wurtzite AlN with Ca on 8.33% of the cation sites and Si on 8.33% of the cation sites, (0001) film at -2% biaxial strain, one quasi-random Al40Ca4Si4N48 cell; GGA-PBEsol (remark: not checked against measurements); lattice parameter a 3.086 angstrom; unit-cell dimension along the c axis 5.109 angstrom
wurtzite Al0.75Sc0.25N with 6.25% Ca on the cation sublattice compensated by V_N on 2.08% of N sites, fully relaxed Al33Sc12Ca3N47 supercell, one special quasi-random structure; HSE (remark: not checked against measurements); lattice parameter a 3.280 angstrom; unit-cell dimension along the c axis 4.961 angstrom
Mg/Ta co-doped rocksalt AlN with 4.17% Mg and 2.08% Ta on the cation sites, fully relaxed Al45Mg2TaN48 supercell, one special quasi-random structure; r2SCAN+rVV10 (remark: not checked against measurements); lattice parameter a 4.058 angstrom
wurtzite-structure GaN alloyed with Sc at 25% cation-site occupancy, Sc atoms filling entire columns along c, relaxed lattice, Ga36Sc12N48 simulation cell; GGA-PBEsol; lattice parameter a 3.269 angstrom; unit-cell dimension along the c axis 5.196 angstrom
wurtzite Al0.75Sc0.25N with La on 4.17% of the cation sites, stress-free, one quasi-random Al34Sc12La2N48 cell; DFT-LDA (remark: not checked against measurements); lattice parameter a 3.233 angstrom; unit-cell dimension along the c axis 5.004 angstrom
h-BN-like AlN with 8.33% Lu substitution on the cation sublattice, layers constrained to be planar, epitaxial constraint: wurtzite-phase (0001), biaxial strain +3%, single quasirandom configuration, Al44Lu4N48; r²SCAN (remark: not checked against measurements); lattice parameter a 3.255 angstrom; unit-cell dimension along the c axis 4.336 angstrom
wz-AlN:Sr,Ti with 25% Sr and 25% Ti as percentages of all cation sites, fully relaxed Al24Sr12Ti12N48 supercell, one special quasi-random structure; DFT-LDA (remark: not checked against measurements); lattice parameter a 3.345 angstrom; unit-cell dimension along the c axis 5.168 angstrom
TiO2 in the rutile structure with Sn occupying 1 of the Ti sites in 8 formula units, (110) film at +2% biaxial strain, space group Cm, the ideal rutile cell's axes a ≤ b; r2SCAN+rVV10 (remark: not checked against measurements); lattice parameter a 4.632 angstrom; lattice parameter b 4.632 angstrom; length of lattice vector c 3.042 angstrom; V_f.u. 32.62 Å³; largest cell-angle deviation Δθ_max from 90° 1.9 deg
perovskite CaTiO3 with 1 Ti replaced by Nb and 1 O by N in a supercell of 8 formula units, most favorable arrangement found, cell and ions relaxed, space group P1, referred to pseudo-cubic axes a ≤ b ≤ c; GGA-PBEsol (remark: not checked against measurements); lattice parameter a 3.806 angstrom; lattice parameter b 3.820 angstrom; length of lattice vector c 3.847 angstrom; V_f.u. 55.92 Å³; mean bridging-anion bond angle between neighbouring octahedra 153.1 deg; largest cell-angle deviation Δθ_max from 90° 1.1 deg
wurtzite-phase ZnO in which selenium occupies 2.08% of the anion positions, relaxed lattice, Zn48O47Se simulation cell; GGA-PBEsol (remark: not checked against measurements); lattice parameter a 3.243 angstrom; unit-cell dimension along the c axis 5.238 angstrom
perovskite phase of SrZrO3, P21/c film in (111) orientation, strained +2% along both in-plane directions, a ≤ b ≤ c in the pseudocubic basis; DFT-LDA (remark: not checked against measurements); lattice parameter a 4.083 angstrom; lattice parameter b 4.083 angstrom; length of lattice vector c 4.092 angstrom; V_f.u. 68.16 Å³; mean bridging-anion bond angle between neighbouring octahedra 154.8 deg; largest cell-angle deviation Δθ_max from 90° 1.5 deg
wurtzite GaN doped with Si (18.8% of cation sites), charge-compensated by cation vacancies (6.25% of cation sites), fully relaxed Ga36Si9N48 supercell, one special quasi-random structure; GGA-PBEsol (remark: not checked against measurements); lattice parameter a 3.134 angstrom; unit-cell dimension along the c axis 5.114 angstrom